Simulation summary

Q: What does r²SCAN on HSE06 geometries give for a C–C defect pair (C$_\text{i}$–C$_\text{i}$) in 4H-silicon carbide in P6$_3$mc, #186 (4H polytype, charge +1, spin 1/2, about Cs symmetry, nucleus: C with 1 C at 1.39 Å and 3 Si at 1.88 to 1.89 Å, 1.39 Å from the atom with the most spin) (remark: in a test radical the isotropic part was over 25% off the all-electron value)?
A: The ¹³C Fermi contact term a is 6.23 MHz and the axial component b of the carbon-13 hyperfine tensor (A∥ = a + 2b) is 11.0 MHz.